Computed values

Q: What does r2SCAN give for the hydrogen–oxygen complex (H(i)–O(Se)) in 2H-tungsten(IV) selenide (2H polytype, at the measured lattice, charge 0, C3v symmetry, atom: the defect's H, with 1 O as neighbours) (remark: a nearby empty level may soften the modes too much)?
A: The Einstein wavenumber ν̃_E in the stiffest direction with the remaining atoms held fixed is 3213 cm^-1, the middle principal Einstein frequency of the atom with the rest of the lattice held fixed is 729 cm^-1 and the lowest vibrational wavenumber from the single-atom partial Hessian (all other atoms frozen) is 723 cm^-1.

Q: What does r2SCAN give for the hydrogen–silicon complex (H(i)–Si(B)) in c-boron nitride (charge 0, C3v symmetry, atom: the defect's Si, with 1 H and 4 N as neighbours)?
A: The Einstein wavenumber ν̃_E in the stiffest direction with the remaining atoms held fixed is 691 cm^-1, the middle principal Einstein frequency of the atom with the rest of the lattice held fixed is 678 cm^-1 and the lowest vibrational wavenumber from the single-atom partial Hessian (all other atoms frozen) is 677 cm^-1.

Task: estimate the r2SCAN result for Be on Al's site next to a vacancy of N in wurtzite AlN (P63mc) (charge -1, Cs symmetry, atom: the defect's Be, with 3 N as neighbours).
Answer: Einstein wavenumber ν̃_E in the stiffest direction with the remaining atoms held fixed 655 cm^-1, middle principal Einstein frequency of the atom with the rest of the lattice held fixed 625 cm^-1 and lowest vibrational wavenumber from the single-atom partial Hessian (all other atoms frozen) 467 cm^-1